1. As₂Pd₈Sn(1 0 0) (P1̄, triclinic), thickness t = 8.9 Å: hybrid DFT (HSE06) vacuum work function 4.84 eV
2. CsGaS3 (P21/c), In substituting for Ga, 1 in 8: DFT (LDA) (remark: doubtful: it includes the strain energy of another functional's geometry) energy of substitution 0.66 eV
3. Al₂Ru(0 0 1) (I4/mmm, tetragonal), thickness t = 12.6 Å: revTPSS surface energy σ 1.90 J m-2
4. AgBaInP₂(1 1 0) (C2/m, monoclinic), thickness t = 8.1 Å: BLYP ionization potential 3.17 eV